{"compound": "aqueous [Fe(C2H5O7P2)(H2O)4]⁻", "system": "octahedral, quintet, ligand bound by 2 phosphoryl O, protonated at alcohol O and phosphoryl O; ligand, in any protonation state: 1-hydroxyethane-1,1-diphosphonate", "method": "ωB97M-V/SMD//B3LYP-D4 with no outer waters", "lowest iron–phosphoryl O Wiberg bond order": 0.16, "highest Wiberg bond order from Fe to the ligand's phosphoryl O": 0.25, "smallest WBI between Fe and a coordinated water molecule": 0.14, "WBI_max(Fe–OH₂)": 0.15}